Computed values

Crystal	Symmetry	Functional	Result	observed
Eu2Y3P4	R-3m	r²SCAN	cell volume per atom 26 Å^3/atom	-
Cs2Ga2Sn3O10	C2/m	r²SCAN	incompressibility 122 GPa	-
LiFeO2	P-6m2	r2SCAN+U	crystal density 3.94 g/cm3; energy relative to the most stable decomposition products 71 meV per atom	LiFeO2 (cubic, Fm-3m): density 4.368 g/cm³ (single crystal)
Cs3Mn2F9	Cm	r2SCAN+U+rVV10	theoretical direct band gap 1.79 eV	-